First-principles data

- Sc2CoAg (P4/mmm), under 6 GPa pressure: HSE06 calculated band-gap energy 0.00 eV
- ZnCrF6 (R-3): PBEsol+SOC calculated band-gap energy 0.00 eV